formula & symmetry & method & remark & result \\
\hline
trigonal ordered Ge0.75Si0.25O2 & P3_221 & r²SCAN & - & largest shear thickness coupling k2 5.2 %; largest clamped film e31f 0.38 C/m²; largest harvesting figure 2.9 GPa \\
monoclinic Sr2La2Cr3MoO12 & C2/m & r2SCAN+U & without LO-TO splitting & highest zone-center phonon frequency 806 cm⁻¹ \\
orthorhombic Cu2ZnGeSe2S2 & Pmn2_1 & r²SCAN & - & vibrational free energy (50 K) 33 meV/atom; vibrational free energy (100 K) 29 meV/atom; vibrational free energy (200 K) 10 meV/atom; vibrational free energy (298 K) -19 meV/atom; vibrational free energy (600 K) -152 meV/atom; vibrational free energy (1000 K) -387 meV/atom \\
Ca2MgBi2 & Cmc21 & HSE06 + spin-orbit coupling & - & undoped carriers of each sign (300 K) 6.7e+16 per cm³; undoped carriers of each sign (600 K) 1.5e+18 per cm³; undoped carriers of each sign (900 K) 6.1e+18 per cm³ \\